First-principles data

At the r²SCAN level, Ti2Zn2In in Cmmm shows a reflectivity for light of wavelength 450 nm of 45 %, a reflectivity for light of wavelength 550 nm of 50 %, a reflectivity for light of wavelength 633 nm of 54 % and a reflectivity for light of wavelength 650 nm of 54 %.

According to r²SCAN, strontium palladium phosphide (Sr₂Pd₃P₃) in #71 has a reflectivity for light of wavelength 450 nm of 36 %, a reflectivity for light of wavelength 550 nm of 35 %, a reflectivity for light of wavelength 633 nm of 39 % and a reflectivity for light of wavelength 650 nm of 40 %.

According to r²SCAN, Ru₂GeSb in #26 has a reflectivity for light of wavelength 450 nm of 46 %, a reflectivity for light of wavelength 550 nm of 49 %, a reflectivity for light of wavelength 633 nm of 47 % and a reflectivity for light of wavelength 650 nm of 47 %.

According to r²SCAN, the Nb-W-Ir compound NbW₂Ir₃ in #123 has a reflectivity for light of wavelength 450 nm of 58 %, a reflectivity for light of wavelength 550 nm of 58 %, a reflectivity for light of wavelength 633 nm of 56 % and a reflectivity for light of wavelength 650 nm of 55 %.